First-principles data

1. rutile iridium dioxide, oxygen-site fluorine, substituted fraction x = 1/16: revPBE density of states within about 0.4 eV of the Fermi level 0.488 states/eV per atom
2. AlTaO<sub>4</sub> (aluminium tantalate) in Pbcn, (010)-oriented surface, thickness t = 11.3 Å: GGA-PBE ionization energy 7.07 eV